Computed values

According to rev-vdW-DF2, the band of the Si-Cl stretch of Cl bonded to Si (one mode per cell) at the reacting site after the step GeCl4(g) → GeCl3* + Cl* (at two bonded surface atoms (bare Si and bare Si)) on otherwise H-covered Si(110) (1.3 nm² cell) (remark: the product may have lower forms) has a mean length of the bonds involved in the stretch of 2.098 Å.
At the r2SCAN ΔSCF on r2SCAN+rVV10 geometries level, a Hf atom (in a molecule with no bond to the surface; bonded to 3 N and 5 C) of intact adsorbed HfCp(NMe2)3 on low-cristobalite SiO2 (101) facet carrying trimethylsilyloxy groups at 2.4/nm² and OH at 2.4/nm² (surface concentration Γ = 0.61 nm⁻²) (remark: its lab check passed, but had no case like this; one of several forms of this termination; its calibration, in a metal, may not carry over; less sure for a transition metal in a compound) shows a Hf 4f7/2 core-level binding energy (CLBE, from the surface's pre-adsorption vacuum level, aligned to one measured peak) of 19.74 eV.
At the binary-encounter-Bethe (BEB) theory on G0W0 levels//ωB97X-D3(BJ) level, gaseous Ga(NHMe) (name: (methylamido)gallium) (remark: not checked against measurements) shows a Maxwellian electron-impact ionization rate coefficient at Te = 2 eV of 5.2e-16 m³/s, a Maxwellian electron-impact ionization rate coefficient at Te = 3 eV of 3.2e-15 m³/s, a Maxwellian electron-impact ionization rate coefficient at Te = 5 eV of 1.7e-14 m³/s and a Maxwellian electron-impact ionization rate coefficient at Te = 10 eV of 7.3e-14 m³/s.
At the PW6B95-D3(BJ)//ωB97X-D3(BJ) level, the product complex of the gas-phase ligand exchange WOF4 + Al(N(CH3)2)3 → WO(N(CH3)2)F3 + Al(N(CH3)2)2F (singlet spin state) (remark: not checked against measurements) shows an enthalpy relative to the separated reactants at 298 K of -224.2 kJ/mol.
According to RPBE ΔSCF on r2SCAN+rVV10 geometries, a C atom (in CH3; bonded to 3 H, and to Ag of the surface) of the adsorbed product of the step AlMe3 → AlMe2* + Me* on bare Ag(111) surface (surface concentration Γ = 0.87 nm⁻²) (remark: its lab check passed, but had no case like this; the product may have lower forms) has a C 1s binding energy (referenced to the Fermi level, calibrated to one measured line) of 282.67 eV.
At the optB88-vdW//rev-vdW-DF2 level, the reaction CH3CH(CH3)OH* → CH3CH(CH3)O* + H* on Ir(111) precovered with 1.9 hfac per nm² (1.61 nm² cell, hfac: hexafluoroacetylacetonate) (remark: the same calculation in rev-vdW-DF2 missed its lab check on clean surfaces' barriers; the clean surface's cell may differ in width) shows a transition-state energy relative to that on the clean surface, both referenced to the gas phase of -0.10 eV.
According to hybrid DFT (HSE06), Er on Cd's site in wurtzite CdS in P63mc (with the pure elements as reservoirs) (remark: the guest's 4f shell is frozen; not checked against measurements) has a defect formation energy with EF halfway between the VBM and CBM of -3.31 eV, a ground-state defect charge for EF − EV = Eg/2 of 1 e and a defect formation energy of the +1 charge state for EF at the valence band edge of -4.42 eV.
At the RPBE//rev-vdW-DF2 level, the reaction CO* → C* + O* on Ru/Si-terminated CsCl-type RuSi(110) precovered with 14.4 Si per nm² (0.97 nm² cell) (remark: the surface itself rearranges) shows an activation barrier for the back reaction starting from separately adsorbed products of 2.85 eV, an energy of the activated complex relative to the reactant in the gas phase of 1.08 eV and a transition-state energy relative to that on the clean surface, both referenced to the gas phase of -0.85 eV.
At the r2SCAN+rVV10 level, the band of the antisymmetric C-H stretch of CH3 bonded to C (4 modes per cell) at the reacting site before the step O-H* + O-SiH2(NEt2)* → (O)2SiH2* + HNEt2 (earlier: SiH2(NEt2)2 binds at O-H and loses NEt2 as HNEt2) on amorphous InGaZnO4 surface model (OH coverage = 6.9 nm⁻²) (1.2 nm² per periodic cell) (remark: one small patch, and a learned potential made the glass) shows a mean length of the bonds involved in the stretch of 1.093 Å and a Cartesian force constant of the bonded pair projected onto the bond axis of 29.8 eV/Å².
According to DFT (r2SCAN), a nearest-neighbor Ga(i)–C(O) pair in monoclinic Ga2O3 (lowest formation energy configuration for each q) (remark: not checked against measurements) has a minimum principal component of the elastic dipole tensor, charge state +3, Fermi level at the valence band maximum (positive for expansion) of 15.3 eV, a median eigenvalue of Pij for q = +3 and EF = Ev (positive = lattice expansion) of 25.2 eV and a maximum principal elastic dipole, charge +3, EF − E_VBM = 0 (positive for expansion) of 28.0 eV.
According to r2SCAN+rVV10, wurtzite ZnO with Sn on 2.08% of the cation sites and compensating vacancies on 2.08% of the cation sites (stress-free, one quasi-random Zn46SnO48 cell) has a mean qB(Zn) of 1.29 e, a mean qB(Sn) of 2.44 e and a mean qB(O) of -1.29 e.
At the DFT (r2SCAN) level, Ag solute in Ru1 Ti1 in Pm-3m (rich limits from the elemental reference phases or the onset of spontaneous vacancy formation, neglecting secondary compound phases) (remark: this method missed its lab check; this route is in doubt) shows a Q (V_Ru mechanism, equilibrium, Ru-rich, from the most stable site) of 8.37 eV and an equilibrium activation energy for diffusion by the Ru vacancy mechanism, relative to its most stable site (Ti-rich limit) of 5.09 eV.
At the DFT (r2SCAN) level, N1 Zr1 in Fm-3m (fully relaxed (110)[1-10] shear deformation) shows a modulus of rigidity at low strain of 209 GPa.
According to r2SCAN molecular dynamics, the recoil ejection of Cu from the surface of Cu(100), with half a layer of Cl in fourfold hollows (c(2×2)) (Cu kicked along the outward surface normal, bonded to the surface by 8 Cu-Cu and 2 Cu-Cl bonds, 1.66 Å beneath the topmost atom, 1.01 nm² supercell, T = 0 K) (remark: not checked against measurements) has an outward translational energy of desorbed CuCl2 (estimated, 6.634 eV recoil) of 0.16 eV.
At the DFT (r2SCAN) level, a freestanding nanowire (growth direction [100], diameter 0.75 nm) of Al3 Os2 in I4/mmm (longitudinal transport at 300 K, one 10-atom Al6Os4 unit per period, from projections onto atom-centered spheres) (remark: magnetic here, unlike the bulk, perhaps spuriously; functionals differ widely on its moments; another spin state competes; another spin state is nearly tied, and may conduct very differently) shows a ballistic conductance projected onto the under-coordinated atoms, normalised to the total of 99.0 %.
According to r2SCAN+rVV10, a cluster of 6 Pd atoms on bare CoSi2(111) ending in Si-Co-Si (most stable flat-lying geometry) (remark: the flat form isn't level) has a shortest Pd-Pd distance in the cluster of 2.74 Å, a d_min to surface Si of 2.35 Å, a cluster charge by Bader (QTAIM) partitioning of -2.50 e, a total Hirshfeld spin moment of the cluster of 0.0 μB and an E_adh, frozen free-cluster reference (positive = bound) of 22.65 eV.